| Formula | Space group | Functional | Average volume per atom [Å3/atom] |
|---|---|---|---|
| Ga2CuHf6 | P-62m | r²SCAN | 19 |
| Hg3Ni6V2Ta | Cmmm | HISS+SOC | 14 |
| ordered Ba0.5Ca0.5Ag2GeS4 | P222 | vdW-DF2 | 25 |
| ZnCuS2O8 | C2/m | SevenNet-l3i5 (machine-learned potential) | 12 |